Task: estimate the PBEsol on HSE06 geometries result for an N dangling bond (backed by three Ga) (charge -1; 1.1 Å into the GaN from the interface at the N face (000-1) of GaN; nearest its centre are N at 0.0 Å, Ga at 1.8 Å and Ga at 1.9 Å) in a stack of Al2SiO5 film on the GaN(0001) substrate (remark: atoms' shifts narrowly missed their lab check; one small model of the interface).
Answer: N 1s ΔBE due to the defect (initial state, single atom, r = 0.0 Å from the defect centre) -1.94 eV, Ga 2p ΔBE due to the defect (initial state, single atom, r = 1.8 Å from the defect centre) -0.82 eV, initial-state contribution to the defect-induced Ga 2p binding-energy shift ΔEB of an individual atom 1.9 Å from the defect center (algebraically lower of 2 distinct shifts at that distance) -0.89 eV, initial-state ΔBE(Ga 2p) due to the defect (single atom, higher ΔBE of 2 site types 1.9 Å from defect center) -0.82 eV, Ga 2p ΔBE due to the defect (initial state, single atom, r = 3.1 Å from the defect centre) -0.47 eV and average initial-state N 1s BE shift due to the defect for the 3 atoms in the lower-valued of 2 groups 3.1 Å from its center -0.56 eV